DFT results

vdW-DF run on In4GaScSb6 in Pmm2 (remark: doubtful: the gap is so narrow that the bands may be inverted) finished: direction-averaged hole mass m_h (harmonic mean) = 0.189 m_e
DFT-PBEsol run on Ga8P7Sb in I-42m, +1.6% biaxial strain in the (001) plane, other dimensions held finished: direction-averaged hole mass m_h (harmonic mean) = 0.203 m_e, strain energy = 5.460 meV atom⁻¹, direction-averaged in-plane stress σ_ip (positive for tension) = 2.695 GPa
DFT-r2SCAN run on pseudowollastonite-type strontium metasilicate, under uniaxial strain of +2.4% in the [010] direction, other dimensions fixed (remark: doubtful) finished: direction-averaged hole mass m_h (harmonic mean) = 4.711 m_e
r²SCAN+rVV10 run on monoclinic ordered WS1.5Se0.5 in Cm, +2.4% (100) biaxial strain finished: direction-averaged hole mass m_h (harmonic mean) = 0.603 m_e
AK13 run on monoclinic MgCd3Zn2Se6 in Cm, -1.5% (001) biaxial strain finished: direction-averaged hole mass m_h (harmonic mean) = 0.589 m_e
DFT-PBEsol run on tetragonal ordered Mg0.25Cd0.5Hg0.25S in I-42m finished: direction-averaged hole mass m_h (harmonic mean) = 0.403 m_e, arithmetic mean of the Voigt and Reuss shear moduli = 17.05 GPa, E_Hill = 46.73 GPa, elastic stiffness constant C11 = 72.18 GPa, elastic stiffness constant C12 = 53.65 GPa
DFT (LDA) run on monoclinic ordered ZnS0.5Se0.25Te0.25 in Pm, -1.6% (001) biaxial strain finished: direction-averaged hole mass m_h (harmonic mean) = 0.272 m_e
DFT-PBEsol run on monoclinic Pb5HgO6 in C2/m (remark: doubtful) finished: direction-averaged hole mass m_h (harmonic mean) = 0.418 m_e